DFT results

HSE run on NaIF6 (R-3) finished: calculated energy gap = 5.39 eV
r²SCAN+U+rVV10 run on Mn6Ge11O28 (P-1) finished: V/N = 10.7 Å^3/atom